{"compound": "SmOF", "space_group": "Pnma, No. 62", "method": "r2SCAN meta-GGA", "rms displacement at 298 K (Sm, a) [Å]": 0.071, "rms displacement at 298 K (Sm, b) [Å]": 0.071, "rms displacement at 298 K (Sm, c) [Å]": 0.067, "rms displacement at 298 K (O, a) [Å]": 0.085, "rms displacement at 298 K (O, b) [Å]": 0.076, "rms displacement at 298 K (O, c) [Å]": 0.079}
{"compound": "Rb3AuSi4", "space_group": "Pmmn, No. 59", "method": "r2SCAN meta-GGA", "rms displacement at 298 K (Rb, a) [Å]": 0.178, "rms displacement at 298 K (Rb, b) [Å]": 0.218, "rms displacement at 298 K (Rb, c) [Å]": 0.175, "rms displacement at 298 K (Au, a) [Å]": 0.144, "rms displacement at 298 K (Au, b) [Å]": 0.139, "rms displacement at 298 K (Au, c) [Å]": 0.098}
{"compound": "monoclinic Sm2MoO6", "method": "r2SCAN meta-GGA", "rms displacement at 298 K (Sm, a) [Å]": 0.072, "rms displacement at 298 K (Sm, b) [Å]": 0.070, "rms displacement at 298 K (Sm, c) [Å]": 0.068, "rms displacement at 298 K (Mo, a) [Å]": 0.067, "rms displacement at 298 K (Mo, b) [Å]": 0.070, "rms displacement at 298 K (Mo, c) [Å]": 0.066}
{"compound": "CaAg2F6", "space_group": "P-1, No. 2", "method": "r2SCAN+rVV10", "rms displacement at 298 K (Ag, a) [Å]": 0.097, "rms displacement at 298 K (Ag, b) [Å]": 0.104, "rms displacement at 298 K (Ag, c) [Å]": 0.087, "rms displacement at 298 K (Ca, a) [Å]": 0.093, "rms displacement at 298 K (Ca, b) [Å]": 0.095, "rms displacement at 298 K (Ca, c) [Å]": 0.090}